DFT results

K3SiTe3 (No. 12)
functional: strained cells' stresses (r²SCAN+rVV10)
longitudinal modulus CL as entered in AMSET: 32 GPa

LiC6 (No. 191), wavelength: 633, thickness: 10
functional: r²SCAN
lowest principal plasma energy: 2.79 eV
middle principal plasma frequency normalised by the highest: 1
width of the transparency window above the lowest plasmon: 0.15 eV
power reflection coefficient at 633 nm: 63 %
localized surface plasmon resonance quality factor −ε1/ε2 at 633 nm: 9.61
perceptual lightness L*: 82

Ag3Rb3As2 (No. 166)
functional: r²SCAN+rVV10
average volume per atom: 29.1 Å³/atom

O3-ScNaO2
functional: G₀W₀@r²SCAN
theoretical spin-orbit-corrected G0W0 minimum direct gap: 7.61 eV
theoretical direct QP gap minus fundamental QP gap (G_0W_0, SOC included): 0.70 eV

KSb2Se4 (No. 2)
functional: derived from AMSET without the carriers' screening of phonons (r²SCAN's bands fitted to HSE06's, with spin-orbit coupling), and from the phonons' Boltzmann equation (r²SCAN+rVV10)
figure of merit zT at 600 K and optimal hole doping, with κl scaled from its 300 K value: 0.59

Ag5Zn4Al (P4/mmm)
functional: r²SCAN
modulus of elasticity in shear: 26 GPa
E: 71 GPa

Sn2RhCa (No. 63)
functional: r²SCAN
mass density: 7.11 g/cm³
decomposition energy ΔEd (compound minus competing phases): -31 meV/atom
cohesive energy: 4.21 eV atom⁻¹
N(EF): 0.35 per eV per atom

rock-salt CeS (100) surface
functional: r²SCAN
E_vac − EF: 2.15 eV
experiment: CeS (phase not stated): work function = 3.95 eV (1700 K, thermionic emission)